Formula; Case; Functional; Remark; Mean initial-state O 1s core-level shift (CLS) in binding energy vs. the same atoms without the defect [eV]
amorphous oxide of In and Zn in the atomic ratio 5:1; "12 non-hydroxyl O atoms (those within 4 Å of the defect) at interstitial H (charge -1; as a hydroxyl; nearest metals Zn at 2.5 Å, Zn at 2.6 Å, In at 2.7 Å, In at 2.7 Å and In at 2.8 Å)"; r2SCAN; "not checked against measurements; a learned potential made the glass; it may ionize in a larger cell; metals trap two of the electrons, and in HSE06 such forms are almost never as stable as charge +1; without the cell's charged background, about 0.2 eV higher per unit of positive charge"; 0.03
amorphous oxide of In and Zn in the atomic ratio 1:2; "19 O atoms (those within 4 Å of the defect) at an O vacancy holding two H (charge 0; as two H on metals; the missing O was bonded to 2 In and 2 Zn; nearest metals In at 2.1 Å, Zn at 2.2 Å, Zn at 2.4 Å, In at 2.8 Å and Zn at 3.0 Å)"; r2SCAN; "not checked against measurements; a learned potential made the glass; includes a lasting rearrangement of the glass"; 0.07
amorphous oxide of Ga and Zn in the atomic ratio 1:2; "11 non-hydroxyl O atoms (those within 4 Å of the defect) at interstitial H (charge +1; as a hydroxyl; nearest metals Zn at 2.3 Å, Zn at 2.4 Å, Ga at 2.5 Å, Zn at 2.5 Å and Zn at 2.5 Å)"; r2SCAN; "not checked against measurements; a learned potential made the glass; without the cell's charged background, about 0.2 eV higher per unit of positive charge"; 0.18
a-In–Ga–Zn–O with cation ratio In:Ga:Zn = 2:3:1; "11 non-hydroxyl O atoms (those within 4 Å of the defect) at interstitial H (charge -1; as a hydroxyl; nearest metals Ga at 2.5 Å, In at 2.7 Å, Ga at 2.9 Å, In at 2.9 Å and Ga at 3.1 Å)"; r2SCAN; "not checked against measurements; a learned potential made the glass; metals trap two of the electrons, and in HSE06 such forms are almost never as stable as charge +1; without the cell's charged background, about 0.2 eV higher per unit of positive charge"; -0.07
amorphous oxide of In and Zn in the atomic ratio 1:3; "15 O atoms (those within 4 Å of the defect) at an O vacancy holding one H (charge +1; as H on metal; the missing O was bonded to 1 In and 3 Zn; nearest metals In at 1.8 Å, Zn at 2.1 Å, Zn at 2.2 Å, Zn at 2.2 Å and In at 3.3 Å)"; r2SCAN; "not checked against measurements; a learned potential made the glass; without the cell's charged background, about 0.2 eV higher per unit of positive charge"; 0.06
amorphous In-Ga oxide (In:Ga = 1:5); "13 O atoms (those within 4 Å of the defect) at interstitial H (charge -1; as H on metal; nearest metals Ga at 1.5 Å, Ga at 2.6 Å, Ga at 2.7 Å, In at 2.8 Å and Ga at 3.1 Å)"; r2SCAN; "not checked against measurements; a learned potential made the glass; usually not the lowest form at this charge; includes a lasting rearrangement of the glass; without the cell's charged background, about 0.2 eV higher per unit of positive charge"; 0.00
amorphous Ga2O3; "14 O atoms (those within 4 Å of the defect) at an O vacancy holding one H (charge +1; as H on metal; the missing O was bonded to 3 Ga; nearest metals Ga at 1.7 Å, Ga at 1.9 Å, Ga at 2.8 Å, Ga at 2.9 Å and Ga at 3.2 Å)"; r2SCAN; "not checked against measurements; a learned potential made the glass; without the cell's charged background, about 0.2 eV higher per unit of positive charge"; 0.16
a-In–Ga–Zn–O with cation ratio In:Ga:Zn = 10:1:1; "10 O atoms (those within 4 Å of the defect) at an O vacancy holding one H (charge +1; as H on metal; the missing O was bonded to 3 In and 1 Ga; nearest metals Ga at 1.8 Å, In at 2.2 Å, In at 2.5 Å, In at 2.8 Å and In at 3.6 Å)"; r2SCAN; "not checked against measurements; a learned potential made the glass; the structure isn't a minimum in HSE06; without the cell's charged background, about 0.2 eV higher per unit of positive charge"; 0.08